First-principles data

According to DFT (r2SCAN), Cd1 Ge1 Na2 S4 [I-42m, no. 121] has an elastic Debye temperature θD of 233.2 K.